| Crystal | Space group | System | Method | Remark | E_vac − E_CBM [eV] |
|---|---|---|---|---|---|
| Sn2S3Se | Cm | sheet, 2 layers | r2SCAN meta-GGA | doubtful | 5.41 |
| Hf2 Pt3 S7 Se3 | Cm, no. 8 | ultrathin sheet, 1 ML | r2SCAN+D3(BJ) | doubtful | 4.77 |